GaAs(110)-supported In_4 cluster (bare support), lowest heaped or upright form
functional: r²SCAN+rVV10
shortest In-In distance in the cluster: 3.00 angstrom
minimum distance to surface Ga atoms: 2.64 angstrom
cluster charge by Bader (QTAIM) partitioning: 0.84 e
μ_spin(cluster), Hirshfeld: 0.0 μ_B
cluster/support interaction energy with the isolated cluster kept at its adsorbed geometry (positive for attraction): 3.78 eV

a 4-atom In cluster on bare wurtzite ZnO(10-10), lowest flat-lying form
functional: r²SCAN+rVV10
shortest In-In distance in the cluster: 3.02 angstrom
minimum distance to surface O atoms: 2.22 angstrom
cluster charge by Bader (QTAIM) partitioning: 1.36 e
μ_spin(cluster), Hirshfeld: 0.0 μ_B
cluster/support interaction energy with the isolated cluster kept at its adsorbed geometry (positive for attraction): 5.55 eV